Calculated properties

Calculations on the (100) surface of NiAu5 in C2/m (4.4 Å film) with GGA-PBEsol (remark: doubtful: the cell's symmetry or starting geometry may have kept it from a lower structure) yield a surface energy of 1.3 J/m².

With r²SCAN, we obtain for the (112̄0) facet of Sr₂Ag₆Sn intermetallic in P3̄m1 (11.9 Å film) a surface energy of 0.7 J/m².

Calculations on a CdHg₂STe₂(100) slab in Cmc2₁ (13.3 Å film) with GGA-PBEsol yield a surface energy of 0.2 J/m².

With vdW-DF-C09, we obtain for an ordered Mg₀.₇₅Zn₀.₂₅O(100) slab in Imm2 (3.5 Å film) (remark: doubtful: it includes the strain energy of another functional's geometry) a surface energy of 1.5 J/m².

With GGA-PBEsol, we obtain for the (112̄0) facet of chromium gallium carbide (Cr₂GaC) in R3m (4.2 Å film) a surface energy of 2.7 J/m².

With r²SCAN, we obtain for a Ca₂BN₂F(001) slab in Pnma (14.9 Å film) a surface energy of 0.9 J/m².

Calculations on the (010) surface of Sc3Mn2PdGe3 in Amm2 (22.5 Å film) with HSE06 (remark: not the ground state; doubtful: it includes the strain energy of another functional's geometry) yield a surface energy of 1.7 J/m².

Calculations on an Y₃Te₂S₂(001) slab in C2/m (21.5 Å film) with HSE06 (remark: doubtful: it includes the strain energy of another functional's geometry) yield a surface energy of 0.4 J/m².

Calculations on the (100) facet of lead cadmium telluride (PbCd₄Te₅) in Imm2 (6.9 Å film) with GGA-PBEsol yield a surface energy of 0.2 J/m².

With r²SCAN, we obtain for the (11-20) surface of Co4PdNi in P-6m2 (5.1 Å film) a surface energy of 2.2 J/m².

Calculations on the (110) facet of CoPtNi₂Al₂ intermetallic in P4mm (6.0 Å film) with PET-OMat-S (machine-learned potential) yield a surface energy of 1.8 J/m².

Calculations on the (010) surface of Ag2GeS3 in Cc (6.0 Å film) with HSE06 yield a surface energy of 0.3 J/m².